Computed values

| compound | case | theory | remark | IR intensity gain per cell, expressed as a single line of equal peak height [km/mol] |
|---|---|---|---|---|
| α-cristobalite SiO2(101) with 4.9 single silanols per nm² | gain peak (mostly the O-H stretch of weakly hydrogen-bonded OH bonded to Si) in the infrared difference spectrum (after less before, reacting groups only, field normal to the surface, 20 cm-1 line width) of the step O-H* + Hf(MeCp)2Me(OMe) → O-Hf(MeCp)2Me* + MeOH, 1.6 nm² cell | r²SCAN+rVV10 | not checked against measurements; the product may have lower forms | 15 |